Simulation summary

With HSE06, we obtain for Sr2P7Br (space group P213, cubic) a theoretical Eg^dir of 2.86 eV.